First-principles data

Y2CoIrGa4 (Amm2) by DFT (r2SCAN) → computed band gap with SOC 0.00 eV
CsLi2TaSe4 (Ama2) by r²SCAN + spin-orbit coupling → spin-orbit-induced spin splitting in the valence band 0.00 meV, linear spin-splitting coefficient for holes 0.05 eV Å, spin splitting ΔCB 14 meV, spin-splitting coefficient αCB 0.20 eV Å
Ba6BiSb2P (P2_1/c) by r²SCAN+rVV10 → C44 10.4 GPa, C55 4.9 GPa, C66 12.8 GPa, C15 -0.6 GPa, C25 -2.3 GPa, C35 1.6 GPa
Sr2V(BO3)2 (R-3m) by r²SCAN+U → energy separation to the next valence band of the same spin 0.10 eV
MnV3S8 (P6_3mc) by DFT (r2SCAN) → degree of spin polarization of the current 97 %
Mg2Mn3TiS8 (C2/m) by DFT (r2SCAN) → compression modulus 71 GPa
MnPdRhS4 (Imma) by DFT (r2SCAN) → μ_0M_s 0.25 T, spin polarization at the Fermi level -1 %
SrNiNpS3 (Cmcm) by DFT (r2SCAN) → volume per atom 21 A^3/atom
MgPd4Cu (C2/m) by DFT (r2SCAN) → colour parameter L* 81, a* value 1, color parameter b* 4, chroma C* 4
CaAu7 (Fm-3m) by DFT (r2SCAN) → ⟨q_Bader⟩(Ca) 1.41 e, ⟨q_Bader⟩(Au) -0.20 e
Rb3CuHg2Cl9 (P-3m1) by r²SCAN+rVV10 → size of the spin moment per copper atom with spin-orbit interaction included 0.47 μB
Bi2(SeO4)(TeO3)2 (C2/c) by r²SCAN shifted to the HSE06 gap → RI at 589 nm (vibration direction 7° from a) 2.05, refractive index for 589 nm light polarised parallel to the b-axis 2.09, refractive index approximately perpendicular to (001) at a wavelength of 589 nm 2.17
ordered PdIn0.25Al0.75 (R3) by DFT (r2SCAN) (remark: metallic, and in good metals electrons carry most of the heat) → Pugh's ratio B/G 2.66, longitudinal speed of sound 5.22 km s⁻¹, transverse acoustic velocity 2.61 km s⁻¹, average acoustic velocity 2.93 km s⁻¹, θ_Debye 351 K, minimal lattice thermal conductivity (k_min) 0.94 W m-1 K-1
CaFeIrSi2 (I-4m2) by DFT (r2SCAN) (remark: metallic, and in good metals electrons carry most of the heat) → Pugh's ratio B/G 1.77, longitudinal speed of sound 5.53 km s⁻¹, transverse acoustic velocity 3.14 km s⁻¹, average acoustic velocity 3.49 km s⁻¹, θ_Debye 411 K, minimal lattice thermal conductivity (k_min) 1.0 W m-1 K-1
Sr2Pt4AuSb3 (P-4m2) by DFT (r2SCAN) → reflectance at 450 nm 48 %, reflectance at 550 nm 53 %, reflectance at 633 nm 49 %, reflectance at 650 nm 48 %
Ag2ZrF6 (P2_1/c) by DFT (r2SCAN) → main component Vzz of the EFG tensor at Ag 3.29 ×10²¹ V/m², EFG asymmetry (Ag) 0.70, main component Vzz of the EFG tensor at Zr 3.62 ×10²¹ V/m², EFG asymmetry (Zr) 0.38, Zr NQCC (absolute value) 15.4 MHz, highest-frequency Zr NQR line 4.50 MHz
YPd5S (P4/mmm) by DFT (r2SCAN) → compression modulus 139 GPa
CsEu2Cl5 (I4/mcm) by r²SCAN+rVV10 → first-neighbor distance r(Eu–Cl) 2.85 Å, first-neighbor distance r(Cs–Cl) 3.57 Å
Sr2CoRhO5 (Cmc2_1) by r²SCAN+U shifted to the HSE06 gap → static index of refraction (electronic only) 2.36, ε_inf 5.58, RI at 589 nm 2.87, double refraction at long wavelengths 0.240, optical birefringence at 589 nm 0.712, direct optical absorption onset E_onset at 1 μm⁻¹ 2.19 eV
SbBO3 (P2_1/c) by r²SCAN+rVV10 → me* 0.98 m_e
La4YS4 (I4/m) by r²SCAN+rVV10 → ⟨q_Bader⟩(La) 1.40 e, ⟨q_Bader⟩(Y) 0.92 e, ⟨q_Bader⟩(S) -1.63 e
Ba4Cu11Te8S2 (Pm) by DFT (r2SCAN) → first-neighbor distance r(Cu–S) 2.39 Å, shortest Cu–Cu distance 2.52 Å, first-neighbor distance r(Cu–Te) 2.60 Å, first-neighbor distance r(Ba–S) 3.10 Å
Nb4CoNi (I422) by DFT (r2SCAN) → shear modulus 62.9 GPa, elastic modulus (E) 171 GPa, transverse contraction ratio 0.36, density 8.75 g/cm3, bulk modulus 207 GPa, universal elastic anisotropy index 0.70
Na4CP2O7·2H2O (P-4) by r²SCAN+rVV10 → linear pressure coefficient of Eg -4.9 meV/GPa, computed V(dE_g/dV) 0.21 eV, computed V(∂Eg^dir/∂V) 0.25 eV, bulk modulus 41.6 GPa
HfZr2Bi (I-4) by DFT (r2SCAN) → formation energy from the elements -0.3 eV per atom
Sc4Ni3Cu2 (C2/m) by DFT (r2SCAN) → main component Vzz of the EFG tensor at Cu 2.52 ×10²¹ V/m², EFG asymmetry (Cu) 0.23, Cu NQCC (absolute value) 13.4 MHz, highest-frequency Cu NQR line 6.75 MHz
Tl4PaU3S12 (Im-3m) by r²SCAN+rVV10 → electron occupation of the 6s subshell per thallium atom 2.0, thallium 6s band centre (filled states only, valence band top at zero) -4.15 eV, electron occupation of the 6p subshell per thallium atom 0.6, electron occupation of the 6d subshell per protactinium atom 2.8, electron occupation of the 5f subshell per protactinium atom 1.7, protactinium 5f band centre (filled states only, valence band top at zero) -1.65 eV
Cs2KPuCl6 (P2_1/c) by r²SCAN+rVV10 shifted to the HSE06 gap → static index of refraction (electronic only) 1.58, ε_inf 2.51, RI at 589 nm 1.60, double refraction at long wavelengths 0.006, optical birefringence at 589 nm 0.006, Abbe value 58
TlMgTeI (P3m1) by r²SCAN+rVV10 → volume per atom 37 A^3/atom
Li4FeW3O12 (P2) by r²SCAN+U shifted to the HSE06 gap → refractive index for 589 nm light polarised parallel to the b-axis 2.24, RI at 589 nm (vibration direction 11° from a) 2.24, n (λ = 589 nm, E at 11° to c) 2.32
C8H12CuN6O4 (P-1) by r²SCAN+rVV10 → magnetic moment on the copper atom 0.61 μB
Ta2MoPt (P4/mmm) by DFT (r2SCAN) → intraband plasma frequency 5.14 eV, r.m.s. Fermi speed 4.70 ×10⁵ m/s, interconnect figure of merit ρλ 9.25 ×10⁻¹⁶ Ω m², minimum plasma energy ħω_p 5.14 eV, highest plasma frequency ωp in any direction 5.15 eV, figure of merit ρλ along the optimal transport axis 9.18 ×10⁻¹⁶ Ω m²